When the reaction Ga(C2H5)3* → Ga(C2H5)3(g) at the added Ga atom (originally bonded to 6 F) on (01$\bar{1}$2) surface of GaF$_3$ with one extra GaF$_3$ unit (2.01 nm² cell) is calculated with rev-vdW-DF2//r2SCAN+rVV10 (remark: not checked against measurements; a state may be metastable), the desorption energy (E$_{des}$) of the etch product is 2.15 eV.
We ran r²SCAN on an O atom (bonded to 2 Ga and 1 Zn; 2.78 Å from the defect) at interstitial H (charge -1; as a hydroxyl; nearest metals Zn at 2.3 Å, Zn at 2.5 Å, Zn at 2.5 Å, Zn at 2.6 Å and Ga at 2.9 Å) in In-Ga-Zn oxide (amorphous, 1:1:4 metal atomic ratio) (remark: not checked against measurements; a learned potential made the glass; it may ionize in a larger cell; metals trap two of the electrons, and in HSE06 such forms are almost never as stable as charge +1; includes a lasting rearrangement of the glass; without the cell's charged background, about 0.2 eV higher per unit of positive charge; with the core hole its sign may differ) and found that its ΔE$_B$(O 1s, initial state) with respect to the pristine-film O average is -0.06 eV and its initial-state contribution to the O 1s binding energy shift, referenced to the same atom with no defect present is -0.07 eV.
We ran HSE06-D3(BJ) on the band of the symmetric C-H stretch of CH3 bonded to Si (3 modes per cell) at the reacting site before the step O-SiMe3* + SiCl4 → O-SiCl3* + SiMe3Cl (earlier: SiMe3(NMe2) binds at O-H and loses NMe2 as HNMe2) on α-cristobalite SiO2(101) with 4.9 single silanols per nm² (1.6 nm² cell) (remark: such values missed their lab check in r2SCAN+rVV10) and found that its ω$_{harm}$ (intensity-weighted mean) is 3035 1/cm.
We ran RPBE//rev-vdW-DF2 on the reaction SiH4* → SiH3* + H* on Si-terminated CoSi2(111) precovered with 6.3 CH2CHCH2 per nm² (1.12 nm² cell) (remark: the barrier may be too high, as the path starts above the reactants' lowest state; the surface itself rearranges; the layer rearranges into a higher form than its reference, and a lower one may exist; the search may have missed a lower arrangement of the layer; the barrier may be too low, as DFT didn't follow the whole path) and found that its transition-state energy referenced to the vapor-phase reactant is 2.89 eV.
We ran optB88-vdW//rev-vdW-DF2 on the decomposition of surface-bound NbBr$_5$ to surface-bound NbBr$_4$ and Br on Si-terminated NbSi$_2$(10$\bar{1}$2) bearing an Br precoverage of 6.5 per nm² (1.53 nm² cell) (remark: the same calculation in rev-vdW-DF2 missed its lab check on clean surfaces' barriers; the surface itself rearranges; the barrier may be far too high, as the top wasn't joined to the reactant; any barrier to entering the layer is left out; no saddle, as the path falls straight to the products) and found that its top of the proposed energy profile, with the gas-phase reactant as the zero of energy is -0.28 eV.
When Mg on Si's site next to interstitial F in 4H-SiC (P63mc) (4H polytype, charge +1, spin 1, on the quasi-cubic site of Si, about Cs symmetry) is calculated with HSE06 (remark: such values missed their lab check; not corrected for spin contamination; D's sign means little), the spin-spin contribution to the zero-field splitting D is -1661 MHz and the magnitude of the zero-field splitting parameter E (spin-spin contribution only) is 479 MHz.
We ran RPBE on rescaled r2SCAN geometries on cleavage on the (11-20) plane of Ti2AlC (P63/mmc) (MAX-phase structure, cut between atomic planes 1.53 Å apart, with Ti, Al and C outermost on both sides) (remark: not checked against measurements) and found that its unrelaxed cleavage energy (total for both faces) is 4.82 J m⁻² and its rigid-block cohesive strength estimated at the separation of maximum traction in r2SCAN is 31.8 GPa.
We ran B3LYP-D4/C-PCM on the second transition structure for Hf-N bond cleavage by H$_3$PO$_4$ in aqueous solution, Hf(OH)$_3$-NHHf(OH)$_3$ cluster for the oxidised surface of a nitride of Hf (3 further explicit waters, etchant at 1 mol/L, a path on which the metal first binds the new group; at this point: Hf-O forms) and found that its interatomic distance r(Hf-N) for the bond to the departing group is 2.253 angstrom, its imaginary frequency magnitude is 95 1/cm, its forming Hf–O bond distance is 2.939 angstrom and its attack angle relative to the bond to the leaving group is 70 degrees.
We ran RPBE//rev-vdW-DF2 on MoCl4 adsorbed on Si-terminated tetragonal MoSi2(112) precovered with 19.4 Mo per nm² (1.24 nm² cell) (remark: the same calculation in rev-vdW-DF2 missed its lab check on clean surfaces; an adsorbed state may be short-lived; it may split as it lands) and found that its energy of adsorption (negative = exothermic) is -5.74 eV.
We ran r2SCAN+rVV10//rev-vdW-DF2 on the dissociation of adsorbed Ta(NH$_2$)(HF)F$_4$ to adsorbed Ta(NH$_2$)F$_4$ and HF on N-terminated ε-TaN(10$\bar{1}$1) (remark: the same calculation in rev-vdW-DF2 missed its lab check; freeing the products takes more than this barrier; no saddle was found on the path; a reactant or product has no intact minimum) and found that its energy of the highest point on the proposed path relative to the adsorbed reactant is 0.08 eV.
We ran DD-RSH-CAM on Br on F's site in rutile MgF2 (P42/mnm) and found that its nearest-neighbour Br–Mg distance, charge state +1 is 2.41 angstrom, its off-centre displacement of the Br atom at charge +1 is 0.12 angstrom, its nearest-neighbour Br–Mg distance, charge state 0 is 2.33 angstrom and its off-centre displacement of the Br atom at charge 0 is 0.12 angstrom.
When an O atom (bonded to 1 Ga and 2 Zn; 2.60 Å from the defect) at interstitial H (charge -1; as a hydroxyl; nearest metals Zn at 2.4 Å, Zn at 2.5 Å, Ga at 2.6 Å, Ga at 2.7 Å and Zn at 2.7 Å) in gallium zinc oxide (amorphous, 1 Ga per 1 Zn) is calculated with HSE06 on r2SCAN geometries (remark: such values missed their lab check; a learned potential made the glass; metals trap two of the electrons; includes a lasting rearrangement of the glass; the sign means little, as η is near 1), the ¹⁷O NMR quadrupolar coupling parameter C_Q is -4.40 MHz.
We ran r²SCAN on a Zn–Co defect pair ($\mathrm{Zn_{Si}}$–$\mathrm{Co_{i}}$) in c-Si (net spin 0 μB at charge +1 and 1 μB at charge 0) (remark: the spin is unsure; may be a broken-symmetry spin state; one charge would lose its carrier to a band) and found that its offset ΔQ of the potential energy curve minima for charge states +1 and 0 is 1.04 amu^½ Å and its max. atomic displacement, +1/0 is 0.06 angstrom.
When a Zn atom (bonded to 4 O; 3.37 Å from the defect) at an O vacancy holding one H (charge -1; as H on metal; the missing O was bonded to 2 In and 2 Zn; nearest metals Zn at 1.8 Å, Zn at 2.0 Å, In at 2.3 Å, In at 2.7 Å and Zn at 3.4 Å) in indium zinc oxide (amorphous, 1 In per 5 Zn) is calculated with HSE06 on r2SCAN geometries (remark: such values missed their lab check; a learned potential made the glass; it may ionize in a larger cell; metals trap two of the electrons, and in HSE06 such forms are almost never as stable as charge +1), the ⁶⁷Zn NQCC (C_Q) is 14.4 MHz.
We ran transition-state theory on r2SCAN+rVV10 on the reaction Zn-O + NH3 → Zn-NH2 + H-O of one molecule with one Zn-O bond in amorphous Zn2SiO4 (at one 3.35 Å bond picked for a low transition state, with the attacked Zn bonded to 3 O, and the leaving O to 1 Si and 2 Zn at angles of 65°, 113° and 139° to the bond) (remark: not checked against measurements; a learned potential made the glass; other bonds change too; the attacked bond doesn't fully break; no tunnelling or back reaction) and found that its log10 prefactor (s⁻¹, incl. ZPE term, 25 °C) is 14.4, its log10 prefactor (s⁻¹, incl. ZPE term, 400 °C) is 13.5 and its log10 prefactor (s⁻¹, incl. ZPE term, 900 °C) is 13.2.
When Zn-substituted GaP (F-43m, 3.12% Zn occupancy on the Ga site, 7.7×10²⁰ cm⁻³) (periodic array of neutral dopants, at the undoped r2SCAN lattice, no spin-orbit coupling) is calculated with HSE06 on r2SCAN geometries (remark: not checked against measurements), the Fermi energy measured down from the top of the valence band in the dopant-free host with as many holes and a uniform neutralizing background is 0.223 eV.